Cs2CdSbH (P21/m) / AM05 / volume per atom: 38.4 Å3/atom